Computed values

| Formula | Symmetry | Method | γ_surf [J m-2] |
|---|---|---|---|
| (0001)-oriented Hf₃Cd₄B₄ surface | P-3m1 | DFT (r2SCAN) | 0.7 |